When Si: the Si(001) surface with 1 Ge and 3 H added, structure a36ece is calculated with PBEsol, the E − E_initial is -0.38 eV.